r2SCAN gives an extra hydrogen atom in an interstitial position near the (001) Si/SiO$_{2}$ boundary (atomistic model 2) (1.3 Å deep in the Si from interface 1, bonds to 2 Si at charge +1 vs. 1 Si at charge -1) (remark: one site in one model; shallow levels aren't counted) a stable defect charge at E$_{F}$ − E$_{V}$ = 0, with E$_{V}$ that of Si of 1 e and a defect charge state with the Fermi level at the Si conduction band edge of -1 e.